Computed values

| compound | symmetry | case | functional | remark | result |
|---|---|---|---|---|---|
| NbP | I4<sub>1</sub>md | freestanding 1.09 nm (112) film, 10 atomic layers thick, different top and bottom surfaces, ordered adsorption of F (3.4 atoms/nm²) on the Nb-terminated top only, conduction along [11-1] at 300 K | r²SCAN | not checked against measurements; magnetic here, unlike the bulk, perhaps spuriously; functionals differ widely on its moments | conductance per unit width in the ballistic limit 1.91 G₀/nm; ballistic conductance per unit area 0.135 ×10¹⁵ S/m²; ballistic conductance per area normalized to the bulk value 3.83; fraction of bulk conductivity at the same constant scattering time 2.12; ratio of majority-spin to total ballistic conductance 61 %; ballistic conductance relative to the clean film along the same crystal direction 0.641 |
| VSi<sub>2</sub> | P6<sub>2</sub>22 | freestanding 1.05 nm (0001) film, conduction along [10-10] at 300 K, 5 atomic planes thick | r²SCAN | not checked against measurements; magnetic here, unlike the bulk, perhaps spuriously | conductance per unit width in the ballistic limit 3.94 G₀/nm; ballistic conductance per unit area 0.290 ×10¹⁵ S/m²; ballistic conductance per area normalized to the bulk value 0.720; fraction of bulk conductivity at the same constant scattering time 0.945; ratio of majority-spin to total ballistic conductance 43 % |
| HfN | Fm-3m | freestanding 1.17 nm (111) film, 9 atomic layers, Hf-terminated on both sides, T = 300 K, transport along [1-21] | r²SCAN | not checked against measurements; magnetic here, unlike the bulk, perhaps spuriously; functionals differ widely on its moments | G<sub>ball</sub>/W (ΔE<sub>F</sub> = -0.2 eV) 8.54 G₀/nm; G<sub>ball</sub>/W (ΔE<sub>F</sub> = -0.1 eV) 8.40 G₀/nm; G<sub>ball</sub>/W (ΔE<sub>F</sub> = +0.1 eV) 8.51 G₀/nm; G<sub>ball</sub>/W (ΔE<sub>F</sub> = +0.2 eV) 9.69 G₀/nm |
| Re | P63/mmc | free-standing 2.9 nm thick (0001) film, 13 atomic layers, 300 K, current along [1-100] | RPBE on rescaled r2SCAN geometries | not checked against measurements; a lower magnetic state may have been missed | G<sub>ball</sub>/W (ΔE<sub>F</sub> = -0.2 eV) 45.5 G₀/nm; G<sub>ball</sub>/W (ΔE<sub>F</sub> = -0.1 eV) 43.0 G₀/nm; G<sub>ball</sub>/W (ΔE<sub>F</sub> = +0.1 eV) 39.2 G₀/nm; G<sub>ball</sub>/W (ΔE<sub>F</sub> = +0.2 eV) 38.6 G₀/nm |
| HfSi2 | Cmcm | free-standing 3.16 nm thick (010) film, 21 atomic layers, both faces Si-terminated and cut 2.10 Å above the next Hf layer, 300 K, current along [001] | PBEsol + non-self-consistent spin-orbit coupling on rescaled r2SCAN geometries | not checked against measurements | G<sub>ball</sub>/W (ΔE<sub>F</sub> = -0.2 eV) 17.4 G₀/nm; G<sub>ball</sub>/W (ΔE<sub>F</sub> = -0.1 eV) 16.2 G₀/nm; G<sub>ball</sub>/W (ΔE<sub>F</sub> = +0.1 eV) 15.9 G₀/nm; G<sub>ball</sub>/W (ΔE<sub>F</sub> = +0.2 eV) 17.0 G₀/nm |
| Al<sub>3</sub>Hf | I4/mmm | freestanding 0.81 nm (101) film, Al3Ti-type (D022), 9 atomic planes, Al termination on both sides, truncated 0.90 Å above the next Al layer, 300 K, transport direction [1-1-1] | PBEsol + non-self-consistent spin-orbit coupling on rescaled r2SCAN geometries | not checked against measurements; partly reconstructed from the ideal cut | G<sub>ball</sub>/W (ΔE<sub>F</sub> = -0.2 eV) 4.52 G₀/nm; G<sub>ball</sub>/W (ΔE<sub>F</sub> = -0.1 eV) 3.83 G₀/nm; G<sub>ball</sub>/W (ΔE<sub>F</sub> = +0.1 eV) 3.39 G₀/nm; G<sub>ball</sub>/W (ΔE<sub>F</sub> = +0.2 eV) 3.59 G₀/nm |
| Ru<sub>2</sub>Al<sub>3</sub> | I4/mmm | freestanding 0.65 nm (110) film, conduction along [1-10] at 300 K, 3 atomic planes thick | PBEsol on rescaled r2SCAN geometries | not checked against measurements | conductance per unit width in the ballistic limit 5.68 G₀/nm; ballistic conductance per unit area 0.676 ×10¹⁵ S/m²; ballistic conductance per area normalized to the bulk value 1.30; fraction of bulk conductivity at the same constant scattering time 0.888 |
| TaC | Fm-3m | freestanding 1.11 nm (110) film, conduction along [1-10] at 300 K, 7 atomic planes thick | r²SCAN | not checked against measurements | G<sub>ball</sub>/W (ΔE<sub>F</sub> = -0.2 eV) 8.40 G₀/nm; G<sub>ball</sub>/W (ΔE<sub>F</sub> = -0.1 eV) 8.45 G₀/nm; G<sub>ball</sub>/W (ΔE<sub>F</sub> = +0.1 eV) 8.94 G₀/nm; G<sub>ball</sub>/W (ΔE<sub>F</sub> = +0.2 eV) 8.76 G₀/nm |
| CoSi | P2<sub>1</sub>3 | freestanding 1.75 nm (100) film, 32 atomic layers, Co/Si termination on both surfaces, each cut 0.87 Å above the next Co/Si layer, ordered N adlayer on the top surface at 5.2 atoms/nm², T = 300 K, transport along the lower-conductance in-plane <100> direction | PBEsol on rescaled r2SCAN geometries | not checked against measurements; functionals differ widely on its moments | conductance per unit width in the ballistic limit 3.66 G₀/nm; ballistic conductance per unit area 0.162 ×10¹⁵ S/m²; ballistic conductance per area normalized to the bulk value 2.14; fraction of bulk conductivity at the same constant scattering time 1.56; ratio of majority-spin to total ballistic conductance 48 %; ballistic conductance relative to the clean film along the same crystal direction 0.819 |
| RhSi | Pnma | freestanding 0.31 nm (010) film, conduction along [001] at 300 K, 2 atomic planes thick | RPBE on rescaled r2SCAN geometries | not checked against measurements; very sensitive to the Fermi level | conductance per unit width in the ballistic limit 1.69 G₀/nm; ballistic conductance per unit area 0.419 ×10¹⁵ S/m²; ballistic conductance per area normalized to the bulk value 1.84; fraction of bulk conductivity at the same constant scattering time 1.82 |
| Pt<sub>2</sub>Si | I4/mmm | freestanding 0.7 nm (001) film, 5 atomic layers, Si-terminated on both sides, T = 300 K, transport along [010] | r²SCAN | not checked against measurements | conductance per unit width in the ballistic limit 5.76 G₀/nm; ballistic conductance per unit area 0.641 ×10¹⁵ S/m²; ballistic conductance per area normalized to the bulk value 1.29; fraction of bulk conductivity at the same constant scattering time 0.785 |
| Al<sub>2</sub>Sc | Fd-3m | freestanding 0.69 nm (100) film, 7 atomic layers, Al-terminated on both faces, 300 K, current along the less conductive in-plane <110> axis | RPBE on rescaled r2SCAN geometries | not checked against measurements; the relaxation wasn't fully converged; functionals differ widely on its moments | G<sub>ball</sub>/W (ΔE<sub>F</sub> = -0.2 eV) 4.10 G₀/nm; G<sub>ball</sub>/W (ΔE<sub>F</sub> = -0.1 eV) 3.79 G₀/nm; G<sub>ball</sub>/W (ΔE<sub>F</sub> = +0.1 eV) 3.23 G₀/nm; G<sub>ball</sub>/W (ΔE<sub>F</sub> = +0.2 eV) 3.00 G₀/nm |
| Os | P6<sub>3</sub>/mmc | freestanding 0.65 nm (0001) film, 3-atomic-layer slab, ordered H adsorption on the top side at a coverage of 7.7 × 10¹⁴ atoms/cm², conduction along [1-100] at 300 K | RPBE on rescaled r2SCAN geometries | not checked against measurements | conductance per unit width in the ballistic limit 11.0 G₀/nm; ballistic conductance per unit area 1.31 ×10¹⁵ S/m²; ballistic conductance per area normalized to the bulk value 1.17; fraction of bulk conductivity at the same constant scattering time 0.917; ballistic conductance relative to the clean film along the same crystal direction 0.909 |
| NbAs | I4<sub>1</sub>md | freestanding 1.73 nm (100) film, conduction along [001] at 300 K, 10 atomic planes thick | PBEsol + non-self-consistent spin-orbit coupling on rescaled r2SCAN geometries | not checked against measurements; functionals differ widely on its moments; very sensitive to the Fermi level | conductance per unit width in the ballistic limit 2.34 G₀/nm; ballistic conductance per unit area 0.105 ×10¹⁵ S/m²; ballistic conductance per area normalized to the bulk value 5.25; fraction of bulk conductivity at the same constant scattering time 3.75 |
| TaSi<sub>2</sub> | P6<sub>2</sub>22 | freestanding 0.43 nm (10-11) film, 11-layer slab, Si-terminated on both sides, outermost Si–Si interlayer spacing 0.67 Å before relaxation, transport along [1-210] at 300 K | RPBE on rescaled r2SCAN geometries | not checked against measurements; functionals differ widely on its moments | conductance per unit width in the ballistic limit 1.70 G₀/nm; ballistic conductance per unit area 0.305 ×10¹⁵ S/m²; ballistic conductance per area normalized to the bulk value 0.825; fraction of bulk conductivity at the same constant scattering time 0.476; ratio of majority-spin to total ballistic conductance 50 % |
| ScAl | Pm-3m | free-standing 0.84 nm thick (100) film, 5 atomic layers, both faces Al-terminated, 300 K, current along [011] | RPBE on rescaled r2SCAN geometries | not checked against measurements | conductance per unit width in the ballistic limit 5.65 G₀/nm; ballistic conductance per unit area 0.513 ×10¹⁵ S/m²; ballistic conductance per area normalized to the bulk value 1.32; fraction of bulk conductivity at the same constant scattering time 1.34 |